Calculated properties

compound  space group  case  theory  work function [eV]
tetragonal Ni<sub>2</sub>AuCu(110) surface  P4mm, tetragonal  7.7 Å film  BEEF-vdW  5.1
LaAgAsF  -  (100) slab, about 8 Å thick (on the ordered crystal's own axes), with H for the outermost F  DFT-PBEsol  3.7